crystal	space group	functional	remark	result
monoclinic K2 Te5	C2/m	DFT (LDA)	without LO-TO splitting	top zone-centre optical mode 140 1/cm
rhombohedral ruthenium	R3̄m	PBEsol+DMFT	-	largest persistent d-electron local moment in the paramagnet 0.072 μB; highest instantaneous on-site magnetic moment of the d electrons 1.593 μB; quasiparticle mass enhancement 1.190